Calculated properties

TaMnIr2 (Pmmm), +0.75% biaxial strain in the (001) plane / PBEsol+DMFT (remark: not the ground state) / largest persistent d-electron local moment in the paramagnet 2.089 Bohr magnetons / largest instantaneous d-shell magnetic moment 2.720 Bohr magnetons
CoNi4Pd2 (R3m) / PBEsol+DMFT / largest persistent d-electron local moment in the paramagnet 1.548 Bohr magnetons / largest instantaneous d-shell magnetic moment 1.875 Bohr magnetons / quasiparticle mass enhancement 3.012
Co4IrPd3 (Immm) / PBEsol+DMFT / largest persistent d-electron local moment in the paramagnet 1.569 Bohr magnetons / largest instantaneous d-shell magnetic moment 1.879 Bohr magnetons / quasiparticle mass enhancement 4.282
Ba2Cl2Fe2OSe2 (I4/mmm) / PBEsol+DMFT / largest persistent d-electron local moment in the paramagnet 3.851 Bohr magnetons / largest instantaneous d-shell magnetic moment 3.873 Bohr magnetons
MoS8W2 (P-3m1) / PBEsol+DMFT / largest persistent d-electron local moment in the paramagnet 0.583 Bohr magnetons / largest instantaneous d-shell magnetic moment 1.861 Bohr magnetons / quasiparticle mass enhancement 1.279
face-centered cubic Ni, uniaxial strain ε = +1.5% along [111] / PBEsol+DMFT / largest persistent d-electron local moment in the paramagnet 0.325 Bohr magnetons / largest instantaneous d-shell magnetic moment 1.040 Bohr magnetons / quasiparticle mass enhancement 2.295
Ir3V2Zn (P4/mmm) / PBEsol+DMFT / largest persistent d-electron local moment in the paramagnet 0.339 Bohr magnetons / largest instantaneous d-shell magnetic moment 1.841 Bohr magnetons / quasiparticle mass enhancement 1.265
Co7Ti5 (P-3m1) / PBEsol+DMFT / largest persistent d-electron local moment in the paramagnet 0.350 Bohr magnetons / largest instantaneous d-shell magnetic moment 1.644 Bohr magnetons / quasiparticle mass enhancement 1.381
CoHf4Zr (P4/mmm), uniaxial strain ε = +2.4% along [001] / PBEsol+DMFT / largest persistent d-electron local moment in the paramagnet 0.459 Bohr magnetons / largest instantaneous d-shell magnetic moment 1.480 Bohr magnetons / quasiparticle mass enhancement 1.238
BaNi3Si (P4/nmm) / PBEsol+DMFT / largest persistent d-electron local moment in the paramagnet 0.135 Bohr magnetons / largest instantaneous d-shell magnetic moment 0.948 Bohr magnetons / quasiparticle mass enhancement 1.513
IrMoO6Ru (P-3m1), under 6 GPa pressure / PBEsol+DMFT / largest persistent d-electron local moment in the paramagnet 1.837 Bohr magnetons / largest instantaneous d-shell magnetic moment 2.172 Bohr magnetons
Au2CrPt9 (P4/mmm) / PBEsol+DMFT / largest persistent d-electron local moment in the paramagnet 3.292 Bohr magnetons / largest instantaneous d-shell magnetic moment 3.578 Bohr magnetons
L12 Fe3Pt (Pm-3m), +1% biaxial strain in the (111) plane / PBEsol+DMFT / largest persistent d-electron local moment in the paramagnet 2.239 Bohr magnetons / largest instantaneous d-shell magnetic moment 2.625 Bohr magnetons
CaFe2Si2 (I4/mmm), uniaxial strain ε = -3% along [001] / PBEsol+DMFT / largest persistent d-electron local moment in the paramagnet 0.424 Bohr magnetons / largest instantaneous d-shell magnetic moment 1.718 Bohr magnetons / quasiparticle mass enhancement 1.512
Fe5Mn2Ti (I4/mmm), under biaxial strain of -3% in the (001) plane / PBEsol+DMFT / largest persistent d-electron local moment in the paramagnet 2.550 Bohr magnetons / largest instantaneous d-shell magnetic moment 3.063 Bohr magnetons
CdSr2RhO5 (Immm), -0.75% biaxial strain in the (001) plane / PBEsol+DMFT / largest persistent d-electron local moment in the paramagnet 0.247 Bohr magnetons / largest instantaneous d-shell magnetic moment 1.351 Bohr magnetons / quasiparticle mass enhancement 1.284